Q: What does r²SCAN with semicore states give for a Ga atom (bonded to 4 O at 1.83 to 1.89 Å) (the higher in coupling of 2 such) in non-crystalline Ga-Zn oxide of metal composition Ga:Zn = 1:2 (quenched structure 5, no defects) (remark: such values missed their lab check; a learned potential made the glass)?
A: The C_Q(⁷¹Ga) is 15.4 MHz.

Q: What does LAK on r²SCAN geometries give for a Ga atom (bonded to 4 O at 1.79 to 1.92 Å) in amorphous In-Ga oxide (In:Ga = 1:5) (defect-free, quenched sample 3) (remark: such values missed their lab check; a learned potential made the glass)?
A: The C_Q(⁷¹Ga) is 14.4 MHz.